Calculated properties

## 1T-hafnium ditelluride in P$\bar{3}$m1, no. 164, W-on-Hf substitution, 1/9 substitution
N12 results
N(E) within ~0.4 eV of E$_{F}$: 0.406 states/eV per atom

## (11$\bar{2}$0)-oriented RuRhCoAl surface in P3m1, no. 156, thickness t = 4.1 Å
DFT (PBEsol) results
magnetic moment: 0.65 μ_B/atom

## Ba$_{4}$PtO$_{6}$ in R$\bar{3}$c, no. 167, In-on-Pt substitution, 1/4 substitution
DFT-LDA results
remark: doubtful: it includes the strain energy of another functional's geometry
energy of substitution: -1.25 eV

## (311)-oriented L12 TaIr$_{3}$ surface, thickness t = 5.9 Å
hybrid DFT (HSE06) results
N(E) within ~0.2 eV of E$_{F}$: 0.803 states/eV per atom

## Pd7InGe2 in I4/mmm
OFR2 results
N(E) within ~0.2 eV of E$_{F}$: 0.302 states/eV per atom

## Mg$_{2}$Ir$_{2}$Al in Immm, no. 71
PET-MAD-S 1.6 (machine-learned potential) results
incompressibility: 112 GPa

## (001)-oriented AgZn$_{4}$ surface in C2/m, no. 12, thickness t = 5.5 Å
HSE12s results
remark: doubtful
N(E) within ~0.2 eV of E$_{F}$: 0.344 states/eV per atom

## Ti$_{2}$RhC in R$\bar{3}$m, no. 166, neutral vacant Rh site, 28-atom simulation cell, with respect to the elemental phases
PET-OMAD-S (machine-learned potential) results
defect formation enthalpy ΔH$_{f}$: 2.33 eV

## Zn$_{2}$SeTe in P3m1, no. 156, neutral vacant Zn site (site 4 of 8), cell size N$_{atoms}$ = 48
hybrid DFT (HSE06) results
remark: doubtful: a hybrid seldom loses a moment, so this one has probably kept a false state from its start
calculated maximum bandgap in the neighbourhood of the Fermi energy: 1.774 eV
calculated HOMO-LUMO gap: 0.000 eV
total magnetization of the cell: 0.001 μB
largest local magnetic moment (spin contribution): 0.057 μB
lab value: undoped ZnSe0.5Te0.5 (alloy, F-43m): band gap 2.12 eV

## ZnBi$_{2}$F$_{12}$ in P$\bar{1}$, no. 2, freestanding sheet, 1 ML
HISS+SOC results
calculated E$_{gap}$: 5.44 eV

## germanium diselenide (GeSe$_{2}$) in I$\bar{4}$2d, no. 122, Te-on-Ge substitution, 1/16 substitution
hybrid DFT (HSE06) results
calculated maximum bandgap in the neighbourhood of the Fermi energy: 2.042 eV
calculated HOMO-LUMO gap: 2.042 eV
lab value: undoped GeSe2 (amorphous): optical gap 2.2 eV (optical absorption)

## La$_{2}$Au$_{3}$AgAl$_{4}$ in P$\bar{4}$m2, no. 115, neutral vacant La site, cell size N$_{atoms}$ = 30
DFT (PBEsol) results
N(E) within ~0.4 eV of E$_{F}$: 0.539 states/eV per atom

## NdScGe in I4/mmm, no. 139
DFT (r2SCAN) results
N(E) within ~0.2 eV of E$_{F}$: 0.903 states/eV per atom
spin polarization near the Fermi level: 79.73 %
largest local magnetic moment (spin contribution): 3.053 μB

## (100)-oriented α-cristobalite germania surface, thickness t = 10.0 Å
DFT (r2SCAN) results
IP: 8.64 eV

## Sc$_{2}$Co$_{3}$Al, (10$\bar{1}$0) thin film, about 9 Å thick, orientation given in the ordered crystal's axes, with iron in place of the outermost cobalt
HSE12s results
N(E) within ~0.2 eV of E$_{F}$: 0.351 states/eV per atom
spin polarization near the Fermi level: 28.78 %
largest local magnetic moment (spin contribution): 3.288 μB

## Nb2CuC in P63/mmc, neutral Nb vacancy, 32-atom cell, from the pure elements
r2SCAN+D3(BJ)-ATM results
defect formation enthalpy ΔH$_{f}$: 3.61 eV

## Mg$_{3}$Y$_{2}$Sc in P4/mmm, no. 123
DFT-LDA results
N(E) within ~0.2 eV of E$_{F}$: 1.327 states/eV per atom

## SrLa2Ag2Al7 in C2/m, Cd substituting for Ag, 1 in 6
r2SCAN+SOC results
N(E) within ~0.4 eV of E$_{F}$: 0.388 states/eV per atom

## (110)-oriented Ti$_{2}$Pd$_{2}$GaBi surface in I$\bar{4}$2d, no. 122, thickness t = 8.6 Å
DFT (r2SCAN) results
E$_{surf}$: 1.53 J m⁻²

## Cr$_{2}$Te$_{2}$BrI, freestanding sheet
DFT (PBEsol) results
remark: doubtful
electron work function: 5.41 eV

## digallium pentatelluride (Ga$_{2}$Te$_{5}$) in C2/m, no. 12
r2SCAN+D3(BJ) results
directional harmonic mean hole mass ⟨1/m$_{h}$*⟩⁻¹: 0.292 m0
G$_{H}$: 13.52 GPa
aggregate Young's modulus Y (VRH): 33.57 GPa

## SrHOI in P63mc, Te substituting for I, 1 in 8
mBEEF results
remark: doubtful: it includes the strain energy of another functional's geometry
energy of substitution: 2.31 eV

## Sr$_{2}$Rh$_{3}$AgSb$_{4}$ in P$\bar{4}$m2, no. 115, neutral Rh antisite on the Sb site (site 2 of 3), cell size N$_{atoms}$ = 30
DFT (r2SCAN) results
mean outward displacement of first-shell atoms from the defect site: -0.040 Å
largest host-atom relaxation distance: 0.113 Å

## Ba$_{3}$Sn$_{2}$O$_{7}$ in Cmmm, no. 65, Cl-on-O substitution (site 4 of 4), 1/14 substitution
hybrid DFT (HSE06) results
energy of substitution: 0.92 eV

## Co$_{4}$Pd in R$\bar{3}$m, no. 166
DFT (r2SCAN) results
magnetic moment: 1.55 μ_B/atom

## SrCaMgAsSb in Cmc2$_{1}$, no. 36
TPSS results
remark: doubtful: it includes the strain energy of another functional's geometry
E$_{form}$: -1.08 eV atom⁻¹

## hafnium monoboride (HfB) in Cmcm, no. 63, (001) surface, thickness t = 11.2 Å
optB88-vdW results
N(E) within ~0.2 eV of E$_{F}$: 0.583 states/eV per atom

## dizirconium carbide (Zr$_{2}$C) in R$\bar{3}$m, no. 166, (10$\bar{1}$1) surface, thickness t = 11.3 Å
MS0 results
calculated E$_{gap}$: 0.00 eV

## Cd$_{4}$MgHgZn$_{2}$Te$_{8}$ in Imm2, no. 44
MN12-SX results
calculated E$_{gap}$: 1.43 eV

## (100)-oriented SrAg$_{2}$GeSi surface in I4mm, no. 107, thickness t = 4.4 Å
hybrid DFT (HSE06) results
remark: doubtful: it includes the strain energy of another functional's geometry
E$_{surf}$: 0.93 J m⁻²

## In$_{3}$Al$_{2}$PSb$_{4}$ in Cm, no. 8, Si-on-In substitution (site 2 of 3), 1/9 substitution
DFT (r2SCAN) results
remark: doubtful
energy of substitution: 1.39 eV

## InAl$_{5}$As$_{6}$ in C2, no. 5, neutral vacant As site (next to 3 Al and 1 In), cell size N$_{atoms}$ = 48
DFT (r2SCAN) results
total magnetization of the cell: 1 μB
largest local magnetic moment (spin contribution): 0.101 μB